| crystal | symmetry | method | vacuum work function [eV] |
|---|---|---|---|
| ordered TiRu2Sn0.5Ge0.5 (110) surface | I4_1/amd | r²SCAN | 4.4 |
| Pd4Sb (121) surface | I4/m | r²SCAN | 4.9 |